MoTa on amorphous SiO2 was studied in r²SCAN (remark: a learned potential made the glass), where its effective work function equals 3.926 eV and its work function of the parted electrode equals 3.966 eV. Within r²SCAN, crystalline Zr3MoC4/amorphous zirconia, interfacial oxygen 4.5 nm⁻² (remark: a learned potential made the glass; this method failed its lab check) is found to have an effective work function of 3.461 eV. crystalline Ag3Ni on amorphous ZrO2 was studied in r²SCAN (remark: a learned potential made the glass; this method failed its lab check), where its effective work function equals 4.200 eV. Within r²SCAN, zirconium trialuminide/amorphous silica (remark: a learned potential made the glass) is found to have an effective work function of 4.022 eV, a work function of the parted electrode of 4.108 eV and a unrelaxed work of separation of 0.817 J/m². Within r²SCAN, crystalline W3TiN4/amorphous hafnium silicate (remark: a learned potential made the glass; this method failed its lab check) is found to have an effective work function of 4.984 eV. crystalline TaTi on amorphous Al2O3 was studied in r²SCAN (remark: a learned potential made the glass; this method failed its lab check), where its effective work function equals 3.862 eV. crystalline W3TiC4/amorphous hafnium silicate, interfacial oxygen 7 nm⁻² was studied in r²SCAN (remark: a learned potential made the glass; this method failed its lab check), where its effective work function equals 4.896 eV. Hf3Nb/amorphous zirconia was studied in r²SCAN (remark: a learned potential made the glass; this method failed a lab check: effective work function on HfO₂), where its effective work function equals 3.692 eV. Within r²SCAN, crystalline OsPt/amorphous hafnium oxide (remark: a learned potential made the glass; this method failed its lab check) is found to have an effective work function of 5.015 eV. Within r²SCAN, crystalline Nb3Ni/amorphous hafnium oxide, interfacial oxygen 4.5 nm⁻² (remark: a learned potential made the glass; this method failed its lab check) is found to have an effective work function of 3.875 eV. Within r²SCAN, crystalline IrZn on amorphous Al2O3 (remark: a learned potential made the glass; this method failed its lab check) is found to have an effective work function of 4.984 eV. Within r²SCAN, crystalline TaTiN2/amorphous hafnium silicate, interfacial oxygen 2 nm⁻² (remark: a learned potential made the glass; this method failed its lab check) is found to have an effective work function of 4.616 eV. Within r²SCAN, largely disordered AlPt on amorphous Al2O3 (remark: a learned potential made the glass; this method failed its lab check) is found to have an effective work function of 4.342 eV. Within r²SCAN, crystalline Os3Tc/amorphous alumina, interfacial oxygen 4.5 nm⁻² (remark: a learned potential made the glass; this method failed its lab check) is found to have an effective work function of 5.249 eV. Ti3Bi on amorphous ZrO2 was studied in r²SCAN (remark: a learned potential made the glass; this method failed a lab check: effective work function on HfO₂), where its effective work function equals 3.740 eV. Within r²SCAN, largely disordered Be3Ni/amorphous zirconia, interfacial oxygen 4.5 nm⁻² (remark: a learned potential made the glass; this method failed its lab check) is found to have an effective work function of 3.627 eV. Within r²SCAN, crystalline Ir3Pt on amorphous HfSiO4 (remark: a learned potential made the glass; this method failed its lab check) is found to have an effective work function of 5.496 eV. Within r²SCAN, Ti3Sb on amorphous HfSiO4 (remark: a learned potential made the glass; this method failed a lab check: effective work function on HfO₂) is found to have an effective work function of 3.912 eV. Within r²SCAN, crystalline Ta3NbN4 on amorphous ZrO2 with 4.5 O/nm² between them (remark: a learned potential made the glass; this method failed its lab check) is found to have an effective work function of 4.456 eV. Cr3V/amorphous zirconia was studied in r²SCAN (remark: a learned potential made the glass; this method failed a lab check: effective work function on HfO₂), where its effective work function equals 3.962 eV. Within r²SCAN, crystalline Pt3V/amorphous hafnium silicate, interfacial oxygen 4.5 nm⁻² (remark: a learned potential made the glass; this method failed its lab check) is found to have an effective work function of 5.817 eV. Ni3Zn/amorphous hafnium silicate was studied in r²SCAN (remark: a learned potential made the glass; this method failed a lab check: effective work function on HfO₂), where its effective work function equals 4.354 eV. Within r²SCAN, crystalline V3TaC4 on amorphous ZrO2 with 2 O/nm² between them (remark: a learned potential made the glass; this method failed its lab check) is found to have an effective work function of 4.737 eV. Within r²SCAN, crystalline ScTa on amorphous Al2O3 with 2 O/nm² between them (remark: a learned potential made the glass; this method failed its lab check) is found to have an effective work function of 3.544 eV. Within r²SCAN, largely disordered BeZn on amorphous HfO2 with 7 O/nm² between them (remark: a learned potential made the glass; this method failed its lab check) is found to have an effective work function of 3.850 eV. Within r²SCAN, Al3Sn on amorphous SiO2 (remark: a learned potential made the glass) is found to have an effective work function of 4.113 eV, a work function of the parted electrode of 4.234 eV and a unrelaxed work of separation of 0.441 J/m². Within r²SCAN, Zr3Mo on amorphous Al2O3 (remark: a learned potential made the glass; this method failed a lab check: effective work function on HfO₂) is found to have an effective work function of 3.774 eV. Within r²SCAN, Hf3Ti/amorphous hafnium oxide (remark: a learned potential made the glass; this method failed a lab check: effective work function on HfO₂) is found to have an effective work function of 3.616 eV. crystalline HfWN2/amorphous hafnium silicate was studied in r²SCAN (remark: a learned potential made the glass; this method failed its lab check), where its effective work function equals 4.673 eV. largely disordered IrSr on amorphous Al2O3 was studied in r²SCAN (remark: a learned potential made the glass; this method failed its lab check), where its effective work function equals 3.254 eV. Within r²SCAN, Ru3Y/amorphous hafnium oxide (remark: a learned potential made the glass; this method failed a lab check: effective work function on HfO₂) is found to have an effective work function of 3.621 eV. Cu3Be/amorphous silica was studied in r²SCAN (remark: a learned potential made the glass), where its effective work function equals 4.065 eV, its work function of the parted electrode equals 4.296 eV and its unrelaxed work of separation equals 0.523 J/m².